DFT results

SOGGA predicts that a neutral N vacancy (site 3 of 4) in HfTi5N6 [P4/mmm] (48-atom cell, from the pure elements) (remark: doubtful: it includes the strain energy of another functional's geometry) has a formation energy of 2.90 eV.
LDA+U predicts that a 2D sheet of PuBr3 [Cmcm] (2-layer-thick film) has an ionization energy of 7.00 eV.
WC gives the (010) surface of W2MoVO8 [Cmmm] (6.8 Å film) (remark: doubtful) a calculated E_gap of 0.00 eV.
HSE03 gives the (110) surface plane of MgY2S3 [I4/mmm] (10.7 Å thick layer) a work function Φ of 2.27 eV.